Simulation summary

formula	case	theory	remark	lowest segregation energy, referenced to a substitutional site in bulk Cu (negative values favour segregation) [eV]
grain-boundary Mg in fcc Cu (Σ27 symmetric tilt, (115) plane, [1-10] axis)	one segregated atom for every 1.00 nm² of boundary	DFT (PBEsol)	the same calculation in r2SCAN missed its lab check	-0.52